## monoclinic C8H10S4 (space group P21)
LDA results
remark: doubtful: it includes the strain energy of another functional's geometry
formation energy from the elements: -0.1 eV per atom

## tetragonal O7 Pb1 Pr2 Sc2 (space group I4/mmm)
PBEsol results
formation energy from the elements: -3.0 eV per atom

## tetragonal Sn1 Zr2 (space group I4/mcm)
LDA results
remark: doubtful: it includes the strain energy of another functional's geometry
formation energy from the elements: -0.5 eV per atom

## Mg4In4Al (space group Cm)
r2SCAN results
formation energy from the elements: 0.0 eV per atom

## rhombohedral Nb1 Sb2 Sr1 (space group R-3m)
HSE06 results
remark: doubtful: it includes the strain energy of another functional's geometry
formation energy from the elements: -0.5 eV per atom

## monoclinic Mo2 S8 Ti1 (space group C2/m)
HSE06 results
remark: doubtful: it includes the strain energy of another functional's geometry
formation energy from the elements: -0.4 eV per atom

## HfBi2Sb (space group Cmc21)
r2SCAN results
formation energy from the elements: -0.1 eV per atom

## orthorhombic Ba3 Ga2 Ge2 (space group Immm)
r2SCAN results
formation energy from the elements: -0.7 eV per atom

## C5FeS5 (space group C2/c)
LDA results
remark: doubtful: it includes the strain energy of another functional's geometry
formation energy from the elements: 0.7 eV per atom

## monoclinic Al1 Ga1 Se2 Te2 Zn1 (space group C2)
PET-OMat-S (machine-learned potential) results
formation energy from the elements: -0.6 eV per atom

## orthorhombic Cr2 Ge1 Mo1 (space group Ama2)
r2SCAN results
formation energy from the elements: 0.1 eV per atom

## CoCuBi3 (space group P63mc)
PBEsol results
formation energy from the elements: 0.2 eV per atom

## rhombohedral Se4 W3 (space group R-3)
OFR2 results
remark: doubtful: it includes the strain energy of another functional's geometry
formation energy from the elements: -0.4 eV per atom

## trigonal Hg3 S1 Se2 (space group P3m1)
PBEsol results
formation energy from the elements: -0.2 eV per atom

## trigonal C4 Mo1 Si2 Ta1 (space group P3m1)
SCAN results
remark: doubtful: it includes the strain energy of another functional's geometry
formation energy from the elements: 0.1 eV per atom

## orthorhombic As2 Ba2 Mg1 (space group Ibam)
r2SCAN results
formation energy from the elements: -1.3 eV per atom